First-principles data

Task: estimate the DFT (PBE) result for a (110)-oriented surface of NaCl (7.9-Å-thick slab) (remark: doubtful: it includes the strain energy of another functional's geometry).
Answer: surface energy 0.34 J/m2
In experiments on NaCl (Fm-3m), the surface energy is 0.3 J/m² (in air, splitting).

Q: What does r2SCAN meta-GGA give for a (010)-oriented surface of In2AlP3 [Cc, #9] (10.5-Å-thick slab)?
A: The surface energy is 0.72 J/m2.

Task: estimate the DFT-LDA result for MnFe2Si [Fm-3m].
Answer: density of states within about 0.2 eV of the Fermi level 1.041 states/eV per atom, mean Fermi velocity 1.310 10⁵ m/s, spin polarisation near the Fermi level 95.78 % and largest spin moment on one atom 2.338 μB

Q: What does r2SCAN meta-GGA give for a Ca_K center in α-KHF2 [I4/mcm, #140] (site fraction 1/8)?
A: The computed widest gap near the Fermi level is 7.575 eV and the computed gap between filled and empty levels is 0.000 eV.